Simulation summary

gas-phase dissociative ionization e⁻ + AgMe → Ag + CH3⁺ + 2 e⁻ | ωB97M-V//ωB97X-D3(BJ) (remark: not checked against measurements) | minimum energy thermochemically required for the reaction at 0 K: 11.60 eV